Compound & System & Method & Remark & Energy relative to the average O site (charge +1) [eV] \\
\hline
H interstitial in low-density amorphous InGaZnO$_{4}$ (5.53 g/cm³) & site-averaged, O coordination: 2 In + 1 Ga + 1 Zn & r²SCAN & a learned potential made the glass; not checked against measurements & 0.15 \\